As1 Ca1 Sc1 (space group I4/mmm)
functional: r²SCAN
ε′(633 nm): 6.1
imaginary part of the dielectric constant at a wavelength of 633 nm: 4.7

Ag1 Ge2 Sr1 (space group P21/m)
functional: r²SCAN
ε′(633 nm): 8.9
imaginary part of the dielectric constant at a wavelength of 633 nm: 13

La2Ga4Al3 (space group Cmce)
functional: r²SCAN
ε′(633 nm): -7.1
imaginary part of the dielectric constant at a wavelength of 633 nm: 31

Au1 In3 S8 Sn2 (space group R3m)
functional: r²SCAN
ε′(633 nm): 8.9
imaginary part of the dielectric constant at a wavelength of 633 nm: 4.8

Al3 Mg1 Pd12 (space group P4/mmm)
functional: r²SCAN
ε′(633 nm): -2.6
imaginary part of the dielectric constant at a wavelength of 633 nm: 28

Pt1 Sm1 Sn1 (space group Pnma)
functional: r²SCAN
ε′(633 nm): -0.27
imaginary part of the dielectric constant at a wavelength of 633 nm: 13

Zr5Ga2Bi (space group I4/mcm)
functional: r²SCAN
ε′(633 nm): 2.9
imaginary part of the dielectric constant at a wavelength of 633 nm: 15

Cu3 Pd4 Pt2 (space group C2/m)
functional: r²SCAN
ε′(633 nm): -11
imaginary part of the dielectric constant at a wavelength of 633 nm: 20